compound, system, method, remark, chlorine–molybdenum bond length [angstrom], Cl(adsorbate)-Ir(surface) bond distance [angstrom], z − z(top heavy atom of the adsorbate-free surface) [angstrom]
clean Ir(111), "Cl atom (in Cl4Mo; bonded to Mo, and to Ir of the surface; one of 3 alike) of the adsorbed product of the step MoCl5 → MoCl4* + Cl*, coverage 0.98 per nm²", r2SCAN+rVV10, the product may have lower forms, 2.43, 2.44, 2.5